Computed values

According to r²SCAN, BaYCl₅ (C2/c, no. 15) has a clamped-ion permittivity ε_∞ computed with the r2SCAN functional of 3.40. At the r²SCAN level, Zn₂Ti₃O₈ (P4₃32, no. 212) shows a clamped-ion permittivity ε_∞ computed with the r2SCAN functional of 4.94. According to r²SCAN, Mg₂HgZn₂Se₅ (C2, no. 5) has a clamped-ion permittivity ε_∞ computed with the r2SCAN functional of 5.94. According to r²SCAN, Ag2BeSnTe4 (I-4) has a clamped-ion permittivity ε_∞ computed with the r2SCAN functional of 10.75. According to r²SCAN, Ba3Mo2O9 (R-3c) has a clamped-ion permittivity ε_∞ computed with the r2SCAN functional of 4.05. At the r²SCAN level, ZnBe₃Te₄ (I4̄2m, no. 121) shows a clamped-ion permittivity ε_∞ computed with the r2SCAN functional of 7.14. According to r²SCAN, CuCdAlTe₃ (Cm, no. 8) has a clamped-ion permittivity ε_∞ computed with the r2SCAN functional of 8.42. According to r²SCAN, Ga₂SiTe (I4̄2d, no. 122) has a clamped-ion permittivity ε_∞ computed with the r2SCAN functional of 12.23. At the r²SCAN level, CdAl₂Sb₂Te (P3m1, no. 156) shows a clamped-ion permittivity ε_∞ computed with the r2SCAN functional of 9.40. At the r²SCAN level, InSbSe (Pm, no. 6) shows a clamped-ion permittivity ε_∞ computed with the r2SCAN functional of 7.80. According to r²SCAN, Ag2HgGeTeS3 (Cm) has a clamped-ion permittivity ε_∞ computed with the r2SCAN functional of 9.04. At the r²SCAN level, yttrium pentaphosphide (P2₁/m, no. 11) shows a clamped-ion permittivity ε_∞ computed with the r2SCAN functional of 11.35. According to r²SCAN, CaFe2O4-type strontium yttrium oxide has a clamped-ion permittivity ε_∞ computed with the r2SCAN functional of 3.85. According to r²SCAN, Cd₅OS₄ (I4̄, no. 82) has a clamped-ion permittivity ε_∞ computed with the r2SCAN functional of 5.71. According to r²SCAN, Ba₆Sc₂Al₄O₁₅ (P2/c, no. 13) has a clamped-ion permittivity ε_∞ computed with the r2SCAN functional of 3.63. According to r²SCAN, Ge₂As₂Te₅ (P3̄m1, no. 164) has a clamped-ion permittivity ε_∞ computed with the r2SCAN functional of 68.16. At the r²SCAN level, wurtz-kesterite Ag₂ZnSiS₄ shows a clamped-ion permittivity ε_∞ computed with the r2SCAN functional of 5.80. According to r²SCAN, Mg4ZnSe5 (R3m) has a clamped-ion permittivity ε_∞ computed with the r2SCAN functional of 4.64. At the r²SCAN level, BiAuO₂ (C2/c, no. 15) shows a clamped-ion permittivity ε_∞ computed with the r2SCAN functional of 6.44. At the r²SCAN level, CdSb₂S₄ (C2/m, no. 12) shows a clamped-ion permittivity ε_∞ computed with the r2SCAN functional of 9.07. At the r²SCAN level, Cu3VO4 (I-42m) shows a clamped-ion permittivity ε_∞ computed with the r2SCAN functional of 10.05. According to r²SCAN, barium tritelluride (P4̄2₁m, no. 113) has a clamped-ion permittivity ε_∞ computed with the r2SCAN functional of 10.49. According to r²SCAN, Sr₂SiSe₄ (Ama2, no. 40) has a clamped-ion permittivity ε_∞ computed with the r2SCAN functional of 5.09. At the r²SCAN level, BaMgO₂ (P3₁21, no. 152) shows a clamped-ion permittivity ε_∞ computed with the r2SCAN functional of 3.40. At the r²SCAN level, LuYO₃ (Pnma, no. 62) shows a clamped-ion permittivity ε_∞ computed with the r2SCAN functional of 4.15. According to r²SCAN, aluminate sodalite Sr₄Al₆WO₁₆ (I4̄3m, no. 217) has a clamped-ion permittivity ε_∞ computed with the r2SCAN functional of 2.61. At the r²SCAN level, Zn₂ScSbO₆ (R3, no. 146) shows a clamped-ion permittivity ε_∞ computed with the r2SCAN functional of 4.22. According to r²SCAN, monoclinic AlNbO4 (C2/m) has a clamped-ion permittivity ε_∞ computed with the r2SCAN functional of 3.90. According to r²SCAN, TlTaWO₆ (Ima2, no. 46) has a clamped-ion permittivity ε_∞ computed with the r2SCAN functional of 4.89. At the r²SCAN level, CaZn₂Te₃ (Cc, no. 9) shows a clamped-ion permittivity ε_∞ computed with the r2SCAN functional of 6.43. According to r²SCAN, alpha-zinc silicate has a clamped-ion permittivity ε_∞ computed with the r2SCAN functional of 2.97. According to r²SCAN, Nowotny–Juza LiCdP has a clamped-ion permittivity ε_∞ computed with the r2SCAN functional of 9.23.